Within r2SCAN+rVV10, KBaAg2Te4 (space group I4mm) is found to have a DOS at EF of 0.24 per eV per atom.